r2SCAN+rVV10 gives Sn2Ge3Te3SeS [R3m] a calculated bandgap energy of 0.54 eV.
r2SCAN+rVV10 predicts that ordered Hg0.25Cd0.75Se [P6_3mc] has a G of 14 GPa and a modulus of elasticity of 37 GPa.
r²SCAN gives MgSc6SiO12 [R-3] an average volume per atom of 11.1 Å3/atom.
vdW-DF3-opt2 predicts that Na2Li4GeSbS2 [I-4m2] has a heat of formation of -0.83 eV atom⁻¹.